Simulation summary

CCSD(T)//ωB97X-D3(BJ) gives the homogeneous gas-phase protolytic reaction between BH₂CH₃ and H₂ producing BH₃ and CH₄ (remark: the same calculation in ωB97M-V missed its lab check on activation energies) an activation enthalpy at 298 K relative to the separated reactants on the singlet surface of 80.5 kJ mol⁻¹.